Relaxed structures from a DFT study of these cases:
- a C dangling bond (backed by three C, a C on a Si site of the top layer) with B in place of the C near the interface of SiO2 on the polar faces of 4H-SiC (model 4)
- a C dangling bond (backed by three C, a C on a Si site of the top layer) near the interface of SiO2 on the polar faces of 4H-SiC (model 4)

They can include metastable forms and reference structures, such as a clean host or a free molecule. Learned potentials proposed many of the starting structures, and made any amorphous part.

A periodic cell (BC91H7O62Si118), relaxed in HSE06:
279
Lattice="11.0972 0 0 -0.4268 11.089 0 -0.2095 -0.4619 25.8273" pbc="T T T"
C 10.215 9.211 0.566
C 1.644 0.392 0.732
C 9.737 1.123 0.734
C 6.709 1.917 0.702
C 0.76 3.329 0.729
C 8.883 4.123 0.661
C 7.174 9.96 0.68
C 3.768 2.573 0.849
C 5.921 4.713 0.822
C 2.945 5.533 0.797
C -0.041 6.281 0.78
C 8.046 7.029 0.808
C 5.069 7.735 0.845
C 2.185 8.563 0.777
C 4.18 10.664 0.764
Si 6.317 0.149 1.268
Si 8.449 2.373 1.31
Si 1.681 6.79 1.324
Si 9.77 7.52 1.326
Si 0.804 9.744 1.327
Si 8.918 10.456 1.266
Si 3.348 0.84 1.395
Si 0.349 1.607 1.361
Si 2.478 3.816 1.373
Si 10.593 4.57 1.356
Si 7.626 5.303 1.392
Si 4.645 6.003 1.379
Si 6.771 8.239 1.396
Si 5.445 3.055 1.534
Si 3.841 8.97 1.535
C 6.353 0.127 3.205
C 0.364 1.598 3.248
C 8.472 2.349 3.222
C 10.604 4.558 3.249
C 1.665 6.79 3.235
C 9.766 7.524 3.231
C 0.796 9.724 3.228
C 8.912 10.46 3.19
C 3.356 0.845 3.281
C 2.491 3.812 3.27
C 7.626 5.293 3.278
C 4.658 6.016 3.278
C 6.778 8.257 3.278
C 5.479 3.059 3.366
C 3.811 8.985 3.366
Si 9.75 1.103 3.848
Si 1.643 0.361 3.876
Si 6.782 1.832 3.895
Si 3.76 2.572 3.922
Si 0.783 3.324 3.879
Si 8.905 4.061 3.883
Si 5.927 4.797 3.923
Si 2.934 5.541 3.875
Si -0.051 6.291 3.857
Si 8.064 7.024 3.883
Si 5.088 7.741 3.925
Si 2.077 8.498 3.895
Si 10.185 9.239 3.858
Si 7.205 9.985 3.856
Si 4.232 10.726 3.905
C 9.753 1.102 5.747
C -0.056 6.283 5.749
C 10.184 9.242 5.75
C 1.647 0.364 5.763
C 6.782 1.836 5.782
C 3.777 2.576 5.793
C 0.787 3.32 5.762
C 8.908 4.054 5.769
C 5.928 4.798 5.795
C 2.932 5.542 5.76
C 8.057 7.019 5.769
C 5.077 7.753 5.795
C 2.073 8.502 5.774
C 7.203 9.984 5.754
C 4.226 10.724 5.784
Si 8.058 0.608 6.409
Si 5.073 1.351 6.42
Si 2.067 2.094 6.401
Si 10.183 2.822 6.401
Si 7.208 3.562 6.415
Si 4.212 4.307 6.397
Si 1.221 5.046 6.38
Si 9.336 5.782 6.39
Si 6.351 6.522 6.415
Si 3.36 7.265 6.397
Si 0.365 8.008 6.39
Si 8.478 8.749 6.388
Si 5.503 9.487 6.411
Si 2.51 10.229 6.396
Si 10.608 10.966 6.387
C -0.058 -0.116 8.279
C 8.056 0.609 8.305
C 5.075 1.346 8.312
C 2.073 2.103 8.285
C 10.184 2.82 8.304
C 7.21 3.562 8.311
C 4.218 4.301 8.275
C 1.223 5.045 8.263
C 9.33 5.779 8.279
C 6.338 6.522 8.296
C 3.36 7.264 8.281
C 0.364 8.009 8.282
C 8.474 8.748 8.279
C 5.501 9.487 8.309
C 2.512 10.23 8.285
Si 1.656 0.38 8.892
Si 9.755 1.095 8.941
Si 6.782 1.841 8.943
Si 3.788 2.581 8.9
Si 0.792 3.334 8.916
Si 8.918 4.059 8.936
Si 5.918 4.791 8.912
Si 2.934 5.528 8.88
Si -0.056 6.27 8.886
Si 8.044 7.015 8.892
Si 5.062 7.761 8.921
Si 2.082 8.5 8.893
Si 10.18 9.252 8.894
Si 7.21 9.978 8.939
Si 4.216 10.709 8.94
C 2.938 5.515 10.746
C 1.662 0.391 10.762
C 9.748 1.09 10.845
C 6.784 1.842 10.841
C 3.792 2.576 10.774
C 0.789 3.341 10.812
C 8.924 4.064 10.839
C 5.913 4.786 10.794
C -0.051 6.269 10.756
C 8.037 7.014 10.757
C 5.058 7.763 10.812
C 2.083 8.497 10.768
C 10.184 9.257 10.769
C 7.211 9.98 10.839
C 4.215 10.701 10.847
Si 1.665 6.753 11.349
Si 9.762 7.513 11.322
Si 3.364 0.865 11.429
Si 0.367 1.606 11.409
Si 5.486 3.063 11.44
Si 2.513 3.798 11.409
Si 7.617 5.29 11.415
Si 4.626 6.027 11.393
Si 6.777 8.252 11.429
Si 0.808 9.752 11.356
Si 6.356 0.117 11.482
Si 8.49 2.345 11.493
Si 10.626 4.586 11.498
Si 3.761 8.971 11.484
Si 8.915 10.444 11.52
C 9.755 7.511 13.136
C 1.701 6.705 13.186
C 0.842 9.799 13.193
C 0.355 1.61 13.262
C 2.607 3.695 13.321
C 7.579 5.282 13.293
C 4.606 6.026 13.258
C 6.783 8.243 13.317
C 6.354 0.119 13.378
C 3.398 0.985 13.362
C 8.479 2.357 13.411
C 5.361 3.021 13.372
B 3.788 2.57 13.498
C 10.651 4.613 13.496
C 3.738 8.964 13.451
C 8.924 10.41 13.54
Si 8.108 7.016 13.814
Si 1.665 0.413 13.859
Si 5.829 4.78 13.883
Si 2.933 5.47 13.863
Si 0.007 6.483 13.923
Si 5.091 7.703 13.922
Si 1.9 8.428 13.917
Si 10.353 9.101 13.93
Si 9.787 1.105 13.995
Si 6.748 1.858 14.002
Si 0.856 3.285 13.954
Si 8.871 4.118 14.016
Si 4.194 10.74 13.964
Si 7.138 9.935 14.061
C 0.385 8.014 15.138
O 8.444 6.982 15.424
O 1.491 0.438 15.505
O 5.667 4.904 15.51
O 2.806 5.447 15.494
O 5.366 7.501 15.536
O 10.057 1.203 15.626
O 6.937 1.917 15.631
O 0.874 3.015 15.596
O 8.614 4.358 15.639
O 4.242 10.646 15.604
O 6.756 9.855 15.686
Si 0.469 1.534 16.162
H 0.387 8.07 16.218
Si 8.459 5.751 16.481
Si 5.61 6.205 16.492
Si 5.438 10.2 16.607
Si 2.896 5.492 17.102
Si 6.717 1.839 17.225
O 7.045 6.028 17.28
O 9.781 5.749 17.397
O 1.444 6.092 17.528
O 4.304 6.259 17.453
O 6.234 0.351 17.56
O 5.519 2.858 17.564
O 0.566 1.453 17.75
O 4.856 9.193 17.761
O 3.197 4.107 17.883
O 8 2.011 18.212
Si -0.023 6.212 18.227
Si 4.468 3.43 18.638
O -0.345 7.768 18.561
O 10.502 10.384 19.131
Si 0.238 0.876 19.216
Si 4.571 9.616 19.313
O 3.931 -0.266 19.477
O 3.753 2.285 19.475
O 0.043 5.25 19.548
Si -0.022 8.954 19.61
O 5.395 4.309 19.661
O 10.107 1.767 19.799
Si 8.488 1.959 19.771
O 1.577 9.005 19.758
O 5.95 9.984 20.012
O 1.585 0.948 20.112
Si 3.204 0.978 20.193
O 2.244 6.467 20.238
O 4.017 8.361 20.183
O 7.916 3.369 20.375
Si 2.521 8.02 20.622
O 7.942 0.755 20.726
Si 6.44 3.893 20.84
Si 1.073 5.461 20.759
O 8.246 9.28 20.952
O 10.564 8.493 21.076
Si 7.053 10.342 21.092
O 1.785 4.16 21.412
O 5.803 2.613 21.588
O 8.575 6.758 21.74
O 3.643 1.106 21.76
Si 9.152 8.267 21.805
O 6.553 5.147 21.853
O 0.38 6.187 22.028
O 2.139 8.208 22.201
Si 4.572 2.185 22.516
O 6.537 10.067 22.61
Si 7.483 6.108 22.749
O 3.788 3.537 22.933
Si 2.432 4.373 22.9
Si 1.377 7.025 23.022
O 2.589 5.95 23.304
O 6.628 7.378 23.377
O 9.199 8.572 23.409
Si 6.239 8.943 23.743
O 5.2 1.576 23.889
O 8.218 5.174 23.896
O 4.635 9.033 23.976
O 0.971 1.424 24.136
O 7.655 2.551 24.074
O 10.121 3.274 24.114
O 1.487 3.904 24.096
O -0.013 10.058 24.097
O 2.968 -0.342 24.172
O 0.333 7.469 24.177
Si 10.379 8.68 24.524
Si 8.648 3.74 24.594
Si 1.47 0.005 24.705
Si 0.468 2.847 24.709
Si 6.268 2.287 24.878
Si 3.462 9.625 24.902
O 7.03 9.448 25.067
O 5.746 3.841 25.249
O 2.449 8.335 25.235
H 9.537 0.674 25.463
H 2.767 5.079 25.534
H -0.251 5.808 25.513
H 7.798 6.56 25.545
H 3.628 2.12 25.584
H 4.798 7.283 25.581
